First-principles data

Within r2SCAN+rVV10, C₉H₁₁NOS in P1̄ is found to have an E(VB) − E(VB−1) of 0.12 eV. Li2YBiTe4 in P2/m was studied in r2SCAN+rVV10, where its E(VB) − E(VB−1) equals 0.45 eV. Within r2SCAN+rVV10, ordered K₀.₆₂₅Na₀.₃₇₅Br in R3̄m is found to have an E(VB) − E(VB−1) of 0.00 eV. Within r2SCAN+rVV10, Ba₃O₂Br₂ in C2/m is found to have an E(VB) − E(VB−1) of 0.54 eV.